First-principles data

monoclinic Zn₃In₂Ge₃N₈ in Pc
functional: r2SCAN meta-GGA
magnetization M: 0.0 μ_B/atom

rhombohedral intermetallic Lu₂Ni₂Zn₁₅ in R3̄m
functional: r2SCAN meta-GGA
magnetization M: 0.0 μ_B/atom

tetragonal SiS₄ in I4̄2d
functional: r2SCAN+rVV10
magnetization M: 0.0 μ_B/atom

tetragonal mercury lead phosphide (HgPbP₂) in I4̄2d
functional: r2SCAN meta-GGA
magnetization M: 0.0 μ_B/atom

orthorhombic technetium rhodium antimonide (TcRhSb₂) in Pmn2₁
functional: r2SCAN+rVV10
magnetization M: 0.0 μ_B/atom

Y4N2S3 in C2/m
functional: r2SCAN meta-GGA
magnetization M: 0.0 μ_B/atom

tetragonal intermetallic BaPtCdIn₂ in I4mm
functional: r2SCAN meta-GGA
magnetization M: 0.0 μ_B/atom

trigonal intermetallic SrCa₂Bi₂ in P3̄m1
functional: r2SCAN+rVV10
magnetization M: 0.0 μ_B/atom

hexagonal lanthanum zinc germanide (LaZnGe) in P6̄m2
functional: r2SCAN meta-GGA
magnetization M: 0.0 μ_B/atom

monoclinic barium lanthanum indium telluride (BaLaInTe₃) in C2/m
functional: HSE06 hybrid DFT
magnetization M: 0.0 μ_B/atom

Li4ZrPt3Au2 in P4/mmm
functional: r2SCAN meta-GGA
magnetization M: 0.0 μ_B/atom

triclinic Zn₃PoBr₄ in P1
functional: r2SCAN+rVV10
magnetization M: 0.0 μ_B/atom

orthorhombic lithium silver copper telluride (Li₂AgCuTe₂) in Pmc2₁
functional: r2SCAN+rVV10
magnetization M: 0.0 μ_B/atom

cubic potassium hexafluoronickelate(IV) in Fm3̄m
functional: r2SCAN+rVV10
magnetization M: 0.0 μ_B/atom

hexagonal intermetallic LiAu₃ in P6₃/mmc
functional: r2SCAN meta-GGA
magnetization M: 0.0 μ_B/atom

CaCu4Sn2 in I4/mcm
functional: r2SCAN meta-GGA
magnetization M: 0.0 μ_B/atom

tetragonal intermetallic Mg₂Pt in P4/nmm
functional: r2SCAN meta-GGA
magnetization M: 0.0 μ_B/atom

PtBeGe in F-43m
functional: DFT (PBE)
magnetization M: 0.0 μ_B/atom

trigonal LaTiSbO₆ in P312
functional: r2SCAN meta-GGA
magnetization M: 0.0 μ_B/atom

Nb4C3S in R-3m
functional: r2SCAN meta-GGA
magnetization M: 0.0 μ_B/atom

orthorhombic intermetallic Th₂Tc₃Ga in Cmcm
functional: r2SCAN meta-GGA
magnetization M: 0.0 μ_B/atom

Pd6AlSe2 in I4mm
functional: r2SCAN meta-GGA
magnetization M: 0.0 μ_B/atom

orthorhombic intermetallic SrPt in Cmcm
functional: r2SCAN+rVV10
magnetization M: 0.0 μ_B/atom

Ca3BN4 in Cmmm
functional: DFT (PBEsol)
magnetization M: 0.0 μ_B/atom

YCdGe in I4/mmm
functional: r2SCAN meta-GGA
magnetization M: 0.0 μ_B/atom

rhombohedral Pd₂AuTe₃Se₃ in R3
functional: r2SCAN+rVV10
magnetization M: 0.0 μ_B/atom

trigonal Sn₅C₆Te₃ in P3m1
functional: r2SCAN+rVV10
magnetization M: 0.0 μ_B/atom

tetragonal GaAl₄GeSb₄ in I4̄
functional: r2SCAN meta-GGA
magnetization M: 0.0 μ_B/atom

cubic cesium silver gallium chloride (Cs₂AgGaCl₆) in Fm3̄m
functional: r2SCAN+rVV10
magnetization M: 0.0 μ_B/atom

KNaBe2F6 in Cm
functional: r2SCAN+rVV10
magnetization M: 0.0 μ_B/atom

rhombohedral lithium nickel iron oxide (LiNi₂FeO₆) in R3
functional: r2SCAN+U
magnetization M: 0.5 μ_B/atom

orthorhombic intermetallic TlSnBi in Imm2
functional: r2SCAN meta-GGA
magnetization M: 0.0 μ_B/atom